[r2SCAN] Ti4MoWAl6 [C2/m], +1.6% [010] uniaxial strain: softest optical mode frequency at q = 0 (negative if unstable) = 122.5 1/cm